Crystal; Space group; Case; Method; Remark; Result
lanthanum copper oxide LaCuO2; P6_3/mmc; -; r2SCAN, quasi-harmonic to first order; -; "direction-averaged linear expansion coefficient α_L(300 K) computed with the r2SCAN functional 3.5 ×10⁻⁶ K⁻¹; linear thermal expansivity α averaged from 300 K to 1000 K using the r2SCAN meta-GGA 4.4 ×10⁻⁶ K⁻¹; average Grüneisen parameter at 300 K (r2SCAN) 0.57; α_V B_T (300 K, r²SCAN) 1.09 MPa/K"
rhenium ruthenium gallium germanide ReRu2GaGe4; P-4n2; temperature: 300; r²SCAN; -; "largest principal value of the r2SCAN BTE lattice thermal conductivity tensor at 300 K 2.21 W/(m K); κ_L (avg., isotopically pure, 300 K, r2SCAN-BTE) 2.02 W/(m K); four-phonon contribution to the total scattering rate of heat-carrying phonons at 300 K (BTE, r2SCAN) 13.9 %; phonon mean free path at which the normalized cumulative κ_L reaches 0.5 (BTE with r2SCAN, T = 300 K) 21.8 nm; aa component of the lattice thermal conductivity tensor at 300 K (BTE with r2SCAN force constants) 2.21 W/(m K); lattice thermal conductivity along the b axis at 300 K (BTE, r2SCAN) 2.21 W/(m K)"
barium lead titanium oxide BaPbTi2O6; I4mm; (001) surface; r²SCAN; may be polar; surface energy per unit area 0.87 J/m^2
Rb4Pd intermetallic; P-3m1; -; r²SCAN; -; "modulus of elasticity in shear 2 GPa; elastic modulus (E) 4 GPa"
RaAu intermetallic; Pnma; (210) surface; r²SCAN; -; work function φ 2.32 eV
copper nickel oxide Cu2NiO4; C2/c; -; r2SCAN+U; -; magnetic moment per atom 0.00 μB per atom
CuTiF6; P-1; -; r2SCAN+U; -; computed energy band gap 2.88 eV
actinium niobium oxide AcNb2O6; P4/mmm; -; r²SCAN; -; "width of the transparency window above the lowest plasmon 2.52 eV; spectral bandwidth of optical hyperbolicity 0.45 eV; chroma C* 16; CIE 1976 lightness (L*) 30; CIE a* 1; colour coordinate b* -16"
Ga1 N2 O1 P1; C2/m; -; HSE06; -; average volume per atom 9.3 Å^3/atom
Li1 Lu1 Mg18 S4 Se16; P4/mmm; -; r2SCAN+rVV10; -; "mass density 4.22 g/cm^3; formation energy with respect to competing phases 12 meV atom⁻¹; E_coh 3.90 eV per atom"
Ba1 Bi1 In1 O6 Sr1; P2_1; -; HSE06; -; computed E_g (direct) 1.84 eV
Au1 Pd3 Sb6 Te2; R-3; -; r²SCAN; -; E_f -0.25 eV per atom
barium hafnium telluride BaHfTe3; Pnma; -; HSE06; -; computed energy band gap 0.35 eV
Al1 Br1 S1; P2_13; temperature: 300; Boltzmann equation in PET-MAD, on a structure that the potential relaxed and DFT didn't; -; "directionally averaged lattice contribution to the thermal conductivity at 300 K (MLFF + BTE) 0.44 W/(m K); κ_L along the highest-κ_L direction (BTE, MLIP, 300 K) 0.44 W/(m K); lattice thermal conductivity along the least conductive direction at 300 K (BTE, machine-learned potential) 0.44 W/(m K); ratio of κ_L along the most conductive direction to that along the least conductive at 300 K (Boltzmann transport, ML interatomic potential) 1.00; average isotopically pure lattice thermal conductivity at 300 K (BTE, machine-learning potential) 0.44 W/(m K); avg. phonon linewidth/frequency (300 K, BTE, ML potential) 2.30 %"
manganese aluminum silicide Mn3Al2Si4; I4/mmm; -; r2SCAN+rVV10; -; "modulus of elasticity in shear 154 GPa; elastic modulus (E) 365 GPa"
Al1 As4 Cu1 Si2; Pc; -; HSE06; -; HSE06 BTE lattice thermal conductivity κ_L in the best-conducting direction at 300 K 22.38 W/(m K)
Ag2 Li1 S4 Sb1; Pmn2_1; -; HSE06; -; computed E_g (direct) 1.72 eV
Zr2S; P63/mmc; -; r²SCAN; -; average volume per atom 20.1 Å^3/atom
calcium magnesium copper arsenide Ca3Mg2Cu2As4; P-3m1; -; perturbation theory (r2SCAN); -; ion-clamped dielectric constant passed to AMSET 10.2
magnesium titanium oxide Mg2TiO3; P6_3/mmc; -; r²SCAN; -; average volume per atom 9.3 Å^3/atom
ordered AgCdGa0.75Al0.25Te1.5Se1.5; P2; -; r²SCAN; -; average volume per atom 29.0 Å^3/atom
Zn3InNS3; R3m; -; HSE06; -; computed E_g (direct) 1.56 eV
Cs2Au3 intermetallic; Immm; -; r2SCAN+rVV10; -; average volume per atom 30.7 Å^3/atom
yttrium zirconium boride YZr3B8; P6/mmm; -; r²SCAN; -; magnetic moment per atom 0.00 μB per atom
scandium tin sulfide Sc2SnS4; Pnma; -; r²SCAN; -; magnetic moment per atom 0.00 μB per atom
thallium vanadium chloride TlVCl6; C2/c; (511) surface; r2SCAN+rVV10; -; surface energy per unit area 0.25 J/m^2
kesterite Cu2ZnSiS4; -; temperature: 600, bands: hse06, doping: 21; Boltzmann transport at a constant relaxation time (r2SCAN's bands fitted to HSE06's, with spin-orbit coupling); -; "peak thermoelectric power factor (PF) for electrons at 600 K with a constant relaxation time of 10 fs 5.4 μW/(cm K²); (S²σ)_max for electron doping along the highest-PF axis (CRTA, τ = 10 fs, T = 600 K) 5.7 μW/(cm K²); n-type power factor anisotropy at 600 K (best-axis peak over worst-axis value at the same doping) 1.2; S (p-type, 10²¹ cm⁻³, 600 K, constant τ) 189 μV/K; conductivity mass for p-type doping of 10²¹ cm⁻³ at 600 K 1.81 m₀; N_v*K* (p = 10²¹ cm⁻³, T = 600 K) 3.7"
C3 N5 Ti8; R-3m; -; r2SCAN, from the optical spectrum; -; plasma frequency ω_p of the free electrons 6.10 eV
sodium bismuth selenide Na3BiSe3; P2_13; -; r2SCAN+rVV10; -; computed E_g (direct) 2.27 eV
aluminum niobium oxide AlNbO3; P-6m2; -; r²SCAN; -; computed E_g (direct) 2.00 eV
ordered NaIn0.5Al0.5Sn2; P2_1; temperature: 300; Boltzmann equation in PET-MAD, on a structure that the potential relaxed and DFT didn't; -; "relative coherence contribution to the lattice thermal conductivity at 300 K (BTE, machine-learned potential) 20.24 %; MLIP-BTE ratio of four-phonon to total scattering for heat-conducting modes at T = 300 K 15.3 %; Λ at κ_cum/κ_L = 0.5 (MLP-based phonon BTE, 300 K) 19.0 nm; κ_lat (a axis, 300 K, MLIP-BTE) 0.64 W/(m K); MLIP-BTE κ_l ∥ b at 300 K 0.56 W/(m K); phonon thermal conductivity along the c axis at 300 K from the BTE with an ML potential 0.74 W/(m K)"
Ba7 Cd2 Hf4 O21 Zn4; I-4m2; temperature: 300; r²SCAN; -; c-axis phonon thermal conductivity κ_ph at T = 300 K (Boltzmann transport equation, r²SCAN meta-GGA) 1.41 W/(m K)